First-principles data

Within HSE06-D3(BJ)//r2SCAN+rVV10, the etch step (*Ge)GeCl3 + Br(g) → *Ge• + GeBrCl3(g) (Br• breaking the last Ge-Ge back bond; once the site has reacted with 2 Cl2) on Ge(100) 2×1 with both atoms of every dimer bearing one Cl (1.28 nm² surface cell) (remark: not checked against measurements; includes the strain of a crowded layer; without the halogen atom's spin-orbit coupling) is found to have an adsorption energy before reaction (negative if bound) of -0.28 eV, a reaction energy (from the separated reactants to the separated products) of -2.56 eV and a reaction energy (from the separated reactants to the adsorbed products, before desorption) of -3.00 eV.